Simulation summary

tetragonal LiCa$_2$FeN$_2$ (space group P4$_2$/mnm, tetragonal) by r²SCAN → formation energy per atom -0.76 eV/atom
tetragonal MgSnP$_2$ (space group I$\bar{4}$2d, tetragonal) by r2SCAN+rVV10 → formation energy per atom -0.40 eV/atom
orthorhombic RhSn$_{11}$O$_{24}$ (space group Pmmm, orthorhombic) by r²SCAN → formation energy per atom -1.77 eV/atom
tetragonal LaY$_7$Pd$_{40}$Sn$_8$ (space group I4/mmm, tetragonal) by r²SCAN → formation energy per atom -0.71 eV/atom
hexagonal YPt$_2$B (space group P6$_2$22, hexagonal) by r²SCAN → formation energy per atom -1.10 eV/atom
Sr3Mg16 (space group P63/mmc) by r²SCAN → formation energy per atom -0.07 eV/atom
monoclinic CaRuSi$_2$ (space group P2$_1$/m, monoclinic) by r²SCAN → formation energy per atom -0.69 eV/atom
monoclinic Cd$_{16}$Zn$_7$BeSe$_{16}$S$_8$ (space group Pm, monoclinic) by HSEsol → formation energy per atom -0.79 eV/atom
rhombohedral Zr$_8$C$_4$O$_3$ (space group R$\bar{3}$m, rhombohedral) by r²SCAN → formation energy per atom -1.75 eV/atom
Fe3Sn (space group Pmmn) by r²SCAN → formation energy per atom 0.12 eV/atom
tetragonal BaAl$_2$Te$_4$ (space group P4/nbm, tetragonal) by r2SCAN+rVV10 → formation energy per atom -1.06 eV/atom
Mn2Fe3Al3 (space group Cm) by r²SCAN → formation energy per atom -0.19 eV/atom
monoclinic PbCu$_3$Ni$_4$V$_{16}$O$_{48}$ (space group C2, monoclinic) by r²SCAN → formation energy per atom -2.19 eV/atom
orthorhombic Zr$_3$Ir$_2$Zn (space group Pmma, orthorhombic) by r²SCAN → formation energy per atom -0.72 eV/atom
orthorhombic LaNiAg (space group Pnma, orthorhombic) by r²SCAN → formation energy per atom -0.24 eV/atom
monoclinic Na$_2$Sn$_2$Se$_3$ (space group P2$_1$/c, monoclinic) by r2SCAN+rVV10 → formation energy per atom -0.77 eV/atom
SrLuCuS3 (space group Cmcm) by r²SCAN → formation energy per atom -1.92 eV/atom
rock-salt europium monotelluride by r2SCAN+rVV10 → formation energy per atom -1.97 eV/atom; vs measured: formation enthalpy -389.9 kJ/mol
rhombohedral LuSF (space group R$\bar{3}$m, rhombohedral) by r²SCAN → formation energy per atom -3.23 eV/atom
monoclinic Sc$_5$O$_2$ (space group C2/c, monoclinic) by LDA → formation energy per atom -1.91 eV/atom
Ni2Te4Br (space group C2/m) by r2SCAN+rVV10 → formation energy per atom -0.23 eV/atom
Cu7In8SnTe16 (space group I-4) by HSEsol → formation energy per atom -0.32 eV/atom
rhombohedral SrHfSb$_2$ (space group R$\bar{3}$m, rhombohedral) by r2SCAN+rVV10 → formation energy per atom -0.93 eV/atom
orthorhombic K$_2$SiAs$_2$ (space group Ibam, orthorhombic) by r2SCAN+rVV10 → formation energy per atom -0.58 eV/atom